First-principles data

Co2PtCu4Al3 [P3m1] by r2SCAN meta-GGA => lattice constant a 4.062 Å, lattice constant c 10.00 Å, density 7.530 g/cm³, mean distance to the nearest neighbour 2.423 Å
orthorhombic W3TaSe8 [Pmm2], +0.8% (010) biaxial strain by r2SCAN+D3(BJ) => lattice constant a 3.366 Å, lattice constant b 12.92 Å, lattice constant c 5.833 Å, density 8.933 g/cm³, mean distance to the nearest neighbour 2.544 Å, shortest distance from W to its first shell of neighbours 2.537 Å
rhombohedral Ga4PtRu3 [R-3m] by r2SCAN meta-GGA => lattice constant a 4.260 Å, lattice constant c 20.95 Å, density 11.76 g/cm³, mean distance to the nearest neighbour 2.574 Å
monoclinic MnCu4Te3Se [Cm] by DFT (PBEsol) => lattice constant a 8.073 Å, lattice constant b 8.175 Å, lattice constant c 7.051 Å, density 6.636 g/cm³, mean distance to the nearest neighbour 2.442 Å, β of the conventional cell 124.0 °